Simulation summary

ordered NaI1.5Br0.5 (C2/m) | TASK (remark: doubtful) | hole eff. mass (directional harmonic avg.) 1.603 m_0